RuCp2 adsorbed on Si(100)-(2×1), with one OH and one H on each dimer, and every OH on the same side of the row, coverage 0.85 per nm², intact | rev-vdW-DF2//r²SCAN+rVV10 (remark: not checked against measurements) | adsorption energy, defined as E(adsorbate/surface) − E(surface) − E(free adsorbate): -0.76 eV
gas-phase reaction TaMe4 → TaMe3 + Me | PBE0-D3(BJ) | length of the Ta-C bond to the dissociating ligand before dissociation: 2.139 Å | total Wiberg-Mayer bond order to the leaving ligand: 0.92 | inverse compliance constant of the breaking bond: 219 N/m | sum of Bader atomic charges over the leaving ligand in the reactant: -0.52 e | unrelaxed electronic dissociation energy: 391 kJ mol⁻¹